* ZnBeCd₂S₂Se₂ in Pm, no. 6: DFT-r2SCAN energy of formation -0.85 eV per atom
* AuAgLi₆O₂ in P6̄m2, no. 187: DFT-PBEsol energy of formation -0.98 eV per atom